crystal & symmetry & method & remark & net magnetization [Bohr magnetons per atom] \\
\hline
RhPtGe & No. 216 & DFT-r2SCAN & - & 0.00 \\
MnRuIrSi & F-43m & DFT-r2SCAN & - & 0.00 \\
LiMnP$_3$O$_9$ & No. 188 & r2SCAN+U & - & 0.00 \\
Mg$_9$CdZn$_{10}$O$_{20}$ & No. 6 & r2SCAN+rVV10 & - & 0.00 \\
Y$_3$Ta$_{12}$NbO$_{36}$ & No. 1 & r2SCANh & the magnetic order is undecided & 0.04 \\
Ho$_2$CrO$_6$ & No. 15 & DFT-r2SCAN & 4f moments left out & 0.00 \\
GeSi$_2$P$_3$ & No. 83 & DFT-r2SCAN & - & 0.00 \\
NdErB$_2$N$_4$ & No. 155 & DFT-r2SCAN & 4f moments left out & 0.00 \\
Ti$_7$N$_9$ & No. 12 & DFT-r2SCAN & - & 0.00 \\
InWMoO$_4$ & No. 1 & DFT-r2SCAN & - & 0.00 \\
Sr$_5$Nb$_2$O$_{10}$ & No. 4 & r2SCAN+rVV10 & - & 0.00 \\
Ta3S2 & Aem2 & r2SCAN+rVV10 & - & 0.00 \\
CuAlS$_2$ & No. 33 & r2SCAN+rVV10 & - & 0.00 \\
Rb$_4$LiSc$_2$CuP$_4$ & No. 23 & r2SCAN+rVV10 & - & 0.00 \\
Ti$_7$C$_6$ & No. 148 & DFT-PBEsol & - & 0.00 \\
Rb$_2$CuVS$_4$ & No. 70 & r2SCAN+rVV10 & - & 0.00 \\